First-principles data

DFT-HSE06 gives Li$_4$Al$_2$Ga$_2$Te$_5$Se$_3$ (space group P1, no. 1) a computed E$_g$ of 2.74 eV.
MS1 gives CaY2Se4 (space group Imma) a computed E$_g$ of 1.57 eV.